DFT results

Calculations on As substituting for S (site 3 of 3) in TiPtS3Te (P3m1) (8.33% As) with r²SCAN+D3(BJ) yield a DOS within ~0.4 eV of EF of 0.454 states/eV per atom.

Calculations on a substitutional rhodium atom in cubic Ag (Fm-3m) (1 out of 27) with PBEsol (remark: doubtful) yield a DOS within ~0.4 eV of EF of 0.261 states/eV per atom.

With MGGAC, we obtain for nickel replacing iridium in tetragonal VIr (1 out of 16) a DOS within ~0.4 eV of EF of 0.984 states/eV per atom.

Calculations on tetragonal As1 Ga1 Pt5 (P4/mmm) with LDA (VWN) yield a DOS within ~0.4 eV of EF of 0.243 states/eV per atom.

With WC, we obtain for Ni substituting for Pd (site 1 of 2) in Pd4Al (P213) (3.12% Ni) a DOS within ~0.4 eV of EF of 0.722 states/eV per atom.

With PBEsol, we obtain for Sc substituting for La in orthorhombic LaTiO3 (Pnma) (1 in 8) a DOS within ~0.4 eV of EF of 0.508 states/eV per atom.

With rVV10, we obtain for a neutral Sn interstitial in TiSnPt2Se8 (C2/m) (24-atom cell) (remark: doubtful: it relaxed to a cell whose proportions differ from the given one's by over 8%) a DOS within ~0.4 eV of EF of 0.295 states/eV per atom.

Calculations on monoclinic Co2 Fe1 N1 Pd1 (P2/m) with r2SCAN yield a DOS within ~0.4 eV of EF of 0.579 states/eV per atom, a spin polarization P close to the Fermi level of -72.69 % and a maximum spin magnetic moment on a single atom of 2.961 μB.

Calculations on magnesium replacing zinc (site 3 of 3) in monoclinic Sr5 Zn6 (C2/m) (1 out of 18) with r2SCAN yield a DOS within ~0.4 eV of EF of 0.793 states/eV per atom.

Calculations on sodium replacing calcium (next to 12 Al and 4 Ca) in trigonal Al8 Ca3 Y1 (P3m1) (1 out of 9) with PBEsol yield a DOS within ~0.4 eV of EF of 0.512 states/eV per atom.

With v2-sregTM, we obtain for a neutral Te-on-Mo antisite (site 2 of 2) in WMo2VTe8 (P1) (24-atom cell) a DOS within ~0.4 eV of EF of 0.282 states/eV per atom, a spin polarization P close to the Fermi level of 5.04 %, a M_tot per cell of 1.834 μB and a maximum spin magnetic moment on a single atom of 1.358 μB.

Calculations on hexagonal Ba1 La1 Te2 (P6_3/mmc) with r²SCAN-L yield a DOS within ~0.4 eV of EF of 0.577 states/eV per atom.

Calculations on a neutral vanadium-on-gallium antisite defect in hexagonal Ga1 Ni1 V1 (P6_3/mmc) (supercell of 36 atoms) with r2SCAN (remark: doubtful) yield a DOS within ~0.4 eV of EF of 0.720 states/eV per atom, a spin polarization P close to the Fermi level of 9.59 %, a M_tot per cell of 0.351 μB and a maximum spin magnetic moment on a single atom of 1.648 μB.

With BEEF-vdW, we obtain for indium replacing gallium (next to 1 N) in trigonal Ga3 N2 P1 (P3m1) (1 out of 12) a DOS within ~0.4 eV of EF of 0.079 states/eV per atom.

Calculations on magnesium replacing indium in cubic In1 Ir2 Sc1 (Fm-3m) (1 out of 8) with r²SCAN+SOC yield a DOS within ~0.4 eV of EF of 0.161 states/eV per atom.

Calculations on silver replacing rhodium in hexagonal In3 Rh2 Sc3 (P-62m) (1 out of 6) with HSE06 yield a DOS within ~0.4 eV of EF of 0.457 states/eV per atom.